First-principles data

- In3VO7 in Cmcm, orthorhombic: r2SCAN bulk modulus 169 GPa
- CuGe2As3 in Cc, monoclinic: r2SCAN+rVV10 shear modulus 43 GPa, Young's modulus 109 GPa
- Mg8V5O16 in Cm, monoclinic: r2SCAN+U volume 10.1 Å³/atom
- NiTeO3 in Pnma, orthorhombic: r2SCAN+U bulk modulus 114 GPa
- LaZnPO in P4/nmm, tetragonal: HSE06 formation energy -2.01 eV/atom
- chalcopyrite ZnSiAs2 in I-42d, tetragonal: r2SCANh magnetic moment 0.00 μB/atom
- MnRh4In3 in P4/mmm, tetragonal, gap: HSE06: an index that was given by hand (remark: with an index that was given by hand) mask's difference in best focus between two pitches 14.2 nm, thickness for an optical density of 3 at 193 nm 75 nm, contrast of the mask's dense lines 94.2 %, film's refractive index n at 193 nm 0.96, film's extinction coefficient k at 193 nm 1.51
- antiperovskite Lu3AlC: first-order quasi-harmonic phonons in HSE06 (with r2SCAN's k-mesh correction) volume at 300 K with vibrations by HSE06 21.61 Å³ per atom, share of the positive part of the expansion at 300 K that modes with a negative Grüneisen parameter cancel, by HSE06 0.00 %
- Li2ZnSiSe4 in I-4: r2SCANh static dielectric constant 7.5
- CeGaSbO6 in P312: Boltzmann equation in r2SCAN share of the lattice thermal conductivity that is tunnelling between modes at 300 K by the Boltzmann equation in r2SCAN 2.58 %, ratio of the best direction's lattice thermal conductivity to the worst's at 300 K by the Boltzmann equation in r2SCAN 1.10, lattice thermal conductivity in its worst direction at 300 K by the Boltzmann equation in r2SCAN 9.58 W/(m K), mean width of the phonons, as a share of their frequency, at 300 K by the Boltzmann equation in r2SCAN 1.52 %, mean lattice thermal conductivity at 300 K by the Boltzmann equation in r2SCAN 10.23 W/(m K), mean lattice thermal conductivity in r2SCAN at 300 K in grains of 20 nm 3.87 W/(m K)
- CaFe3Si4O12 in C2, monoclinic: r2SCAN+U magnetic moment 0.00 μB/atom
- Cs2Li3GaO4 in Ibam: r2SCAN volume 14.9 Å³/atom
- Ca2ZnO3 in P-3m1, trigonal: HSE06 calculated band gap 4.79 eV
- La3ScO6 in Ia-3, cubic: HSE06 calculated band gap 3.93 eV
- AgCuInGaTe4 in I-4: HSE06 calculated least direct gap 1.05 eV, calculated band gap with spin-orbit coupling 0.81 eV
- Sc5Se6 in C2/m, monoclinic: phonons alone in r2SCAN, at 300 K mean free path of electrons at 300 K in r2SCAN, with any correction for spin-orbit coupling 5.1 nm, phonon-limited resistivity at 300 K in r2SCAN, with any correction for spin-orbit coupling 35.41 μΩ cm
- Sb8Te9 in R-3m: HSE06 (remark: without spin-orbit coupling) calculated band gap 0.07 eV
- ZrTiN in I41md, tetragonal: r2SCAN mean linear thermal expansion at 300 K in the full quasi-harmonic approximation by r2SCAN 5.4 10⁻⁶/K, share of the positive part of the expansion at 300 K that modes with a negative Grüneisen parameter cancel, by r2SCAN 1 %
- BaZnAsF in P4/nmm, tetragonal, temperature: 300, carriers: electrons, doping: 19: r2SCAN mobility of electrons at 300 K by AMSET along the second-best axis 121 cm²/(V s), share of polar phonons in the pure crystal's scattering of electrons at 300 K 97 %, rate at which polar phonons scatter electrons in the pure crystal at 300 K 87.1 per ps, mobility with 10¹⁹ electrons per cm³ at 300 K by AMSET 124 cm²/(V s), conductivity with 10¹⁹ electrons per cm³ at 300 K by AMSET 198 S/cm, peak power factor with electrons at 300 K by AMSET along the best axis 12.0 μW/(cm K²)
- ZnWO4 in P2/c, monoclinic: the Bethe-Salpeter equation (on r2SCAN's bands) binding energy of the lowest singlet exciton by the Bethe-Salpeter equation 0.512 eV, height of the lowest singlet exciton above the lowest triplet 221.4 meV, best-polarised oscillator strength of the first bright exciton 1.6 per nm³, total oscillator strength of the first bright exciton 0.54 per nm³, separation of the lowest singlet from the first that isn't dark 0.000 meV, height of the first bright exciton above the lowest singlet 0.000 meV
- La3SbO in Pm-3m: r2SCAN+rVV10 density 7.33 g/cm³, energy above competing phases 104 meV/atom, cohesive energy 5.47 eV/atom, states at Fermi level 0.97 per eV per atom
- Ba2Zn in I4/mmm, tetragonal: rev-vdW-DF2 density 4.54 g/cm³, energy above competing phases -11 meV/atom, states at Fermi level 1.16 per eV per atom
- CaBi2Se4 in R-3m, rhombohedral: G0W0 from r2SCAN (with r2SCAN's spin-orbit coupling added) calculated least direct gap by G0W0 with spin-orbit coupling 1.00 eV, calculated excess of the least direct gap over the band gap by G0W0 with spin-orbit coupling 0.00 eV
- NdMg4Ga2 in Cmmm, orthorhombic: r2SCAN volume 22.2 Å³/atom